Compound, Space group, System, Functional, Result, measured
V2Sr2O7, C2/m, -, PBEsol, shear sound speed (polycrystalline) 2.555 km s⁻¹; Debye temperature ΘD from the average sound velocity 337.2 K, -
Sc3Ir2Ga4, C2/m, "(100) surface, 8.5 Å film", PBEsol, surface energy γ 1.68 J/m2, -
Co14FeGe, P4/mmm, -, HSE03, highest spin magnetic moment among all atomic sites 3.286 μB, -
InPd2S3, P-3m1, "Pb incorporated on the In sublattice (Pb_In), site fraction 1/6", r2SCAN, density of states within about 0.4 eV of the Fermi energy 0.439 states/eV per atom, -
Th4N2Bi2SO, C222, -, OFR2, atomic volume 22.8 Å³/atom, -
InPd2Ti2, P4/mbm, -, PET-MAD-S 1.6 (machine-learned potential), compression modulus 135 GPa, -
SnZnSi2O7, C2/c, -, BLYP+U, computed largest energy gap near the Fermi level 3.306 eV; computed HOMO-LUMO gap 3.306 eV, -
Ga5Sc4Ca, P4/mmm, -, v2-sregTM, density of states within about 0.2 eV of the Fermi energy 0.497 states/eV per atom, -
Cd4S3Se, Cm, -, OFR2, computed band gap 1.07 eV, -
VNbS5, P2_1/m, -, r2SCAN+D3(BJ)-ATM, density of states within about 0.4 eV of the Fermi energy 0.380 states/eV per atom, -
W6V5Ta, -, "(001) film, film thickness ~13 Å, {110}-oriented with respect to the parent cubic axes, Hf in place of the outermost V", PBEsol, WF 4.78 eV, -
α-Mn2O3, Ia-3, "neutral interstitial H atom (H_i), 40-atom supercell, O-rich conditions", r2SCAN, energy of formation 1.97 eV, -
TiO2, Pnma, "(001) surface plane, 9.0 Å thick layer", HSEsol, computed band gap 4.05 eV, bulk TiO2 (tetragonal): band gap 3.1 eV
SrPtAl6, P4/mmm, "neutral Sr interstitial, 32-atom cell", SCAN+rVV10, density of states within about 0.4 eV of the Fermi energy 0.269 states/eV per atom, -
TiAl2, P63/mmc, "neutral Ti vacancy, 36-atom cell, Ti-rich", MACE-MPA-0 (machine-learned potential), energy of formation 2.47 eV, -
Al2InBAs4, R3m, "(11-20) surface plane, 3.9 Å thick layer", HSE06, computed band gap 2.27 eV, -